crystal  symmetry  system  functional  remark  result
SrAl₂Ge₂O₈  P3̄  -  PBE0  -  calculated widest band gap in the vicinity of the Fermi level 6.481 eV; calculated energy gap between occupied and unoccupied states 6.481 eV
BaNi2P2O8  R-3  Ge substituting for P, 1 in 8  HSE06  not the ground state  calculated widest band gap in the vicinity of the Fermi level 4.309 eV; calculated energy gap between occupied and unoccupied states 0.477 eV; cell spin magnetic moment 15 μB; largest local spin magnetic moment μ_spin 1.733 μB
Tl₂PbHfS₄  C2/c  Sᵢ⁰ defect, cell size N_atoms = 32  sX-LDA  -  calculated widest band gap in the vicinity of the Fermi level 1.329 eV; calculated energy gap between occupied and unoccupied states 1.329 eV
CaSi2O5  P-1  Bi substituting for Si (site 2 of 5), 1 in 8  HISS  -  calculated widest band gap in the vicinity of the Fermi level 4.657 eV; calculated energy gap between occupied and unoccupied states 1.450 eV; cell spin magnetic moment 1 μB; largest local spin magnetic moment μ_spin 0.196 μB